When EuCu3Mn4O12 (Im-3) is calculated with r2SCAN+U, the average Bader volume of Eu is 13.3 Å³, the average Bader volume of Cu is 9.3 Å³, the average Bader volume of Mn is 6.7 Å³ and the average Bader volume of O is 10.3 Å³.